low-density a-InGaZnO4 (ρ = 5.53 g/cm³), O atom (of those within 4 Å) whose 1s level changes most at an O vacancy (charge 0) / LAK with a full core hole on r²SCAN geometries (remark: such values missed their lab check; a learned potential made the glass; some sites may ionize in a larger cell; some sites include a lasting rearrangement of the glass) / onset energy of oxygen K-shell absorption (0.25 Mb crossing, 1 eV spectral broadening, calibrated with the measured ZnO peak, average of the 4 atoms with bonds to 1 In and 2 Ga): 532.26 eV / site-averaged O K-edge XANES onset energy (7 sites with 1 In, 1 Ga, and 1 Zn nearest neighbors, 0.25 Mb cross-section criterion, 1 eV broadening, energy scale aligned with the measured ZnO peak): 531.58 eV / E_centroid (O K-edge XAS, 528–548 eV, 1 eV broadening, calibrated to expt. ZnO peak, avg. of 32 sites): 538.49 eV / center of gravity of the O K-edge absorption spectrum between 528 and 548 eV (broadened by 1 eV, calibrated against the measured peak of ZnO, lowest of 32 sites): 537.98 eV / max E_centroid across 32 sites for O K-edge XAS (528–548 eV, 1 eV broadening, calibrated on the measured ZnO peak): 538.98 eV / 1-standard-deviation spread in the center of gravity of the O K-edge absorption spectrum over 32 sites: 0.28 eV
amorphous indium gallium zinc oxide with an atomic ratio of In:Ga:Zn = 3:2:1, O atom (neighbours Ga at 1.84 Å (which has 4 O), In at 2.04 Å (6 O), In at 2.28 Å (6 O)), defect-free, melt-quenched sample 1, broadened by 1 eV, energy scale aligned to the experimental peak of ZnO / r²SCAN with half a core hole (remark: such values missed their lab check; a learned potential made the glass) / O K-edge absorption onset at a cross section of 0.25 Mb: 531.75 eV / centre of gravity of the oxygen K-edge X-ray absorption spectrum over 528–548 eV: 538.50 eV / O K-edge XANES peak energy (peak 1 of 2): 534.1 eV / photon energy of O K-edge absorption peak 2 of 2: 538.2 eV